Simulation summary

| formula | symmetry | case | theory | formation energy [eV atom⁻¹] | measured |
|---|---|---|---|---|---|
| TlNi4Sc | F-43m, no. 216 | - | r2SCAN meta-GGA | -0.3 | - |
| CdAu2Pd | P4/mmm, no. 123 | - | r2SCAN meta-GGA | -0.3 | - |
| Nb2TiZr | F-43m, no. 216 | - | r2SCAN meta-GGA | 0.1 | - |
| Pd3MgCa2 | R-3m, no. 166 | - | r2SCAN meta-GGA | -0.7 | - |
| MoSm2SiO8 | P-1, no. 2 | ISPIN = 1 | r2SCAN meta-GGA | -3.1 | - |
| Hg2PI | I-42d, no. 122 | - | r2SCAN+rVV10 | -0.1 | - |
| BiCsSe2 | R-3m, no. 166 | - | r2SCAN+rVV10 | -0.9 | - |
| TiLi4O4 | Cmcm, no. 63 | - | r2SCAN meta-GGA | -2.6 | - |
| AcPb2F7 | R3m, no. 160 | - | r2SCAN+rVV10 | -3.4 | - |
| Cr2AgLi3O8 | P-1, no. 2 | - | r2SCAN meta-GGA | -1.9 | - |
| NiSc | Cmcm, no. 63 | - | r2SCAN meta-GGA | -0.4 | NiSc (phase not stated): formation enthalpy = -89.3 kJ/mol, or -0.463 eV/atom (298 K, high temperature calorimetry) |
| Be2Os(CN)6 | P1 | - | r2SCAN+rVV10 | -0.1 | - |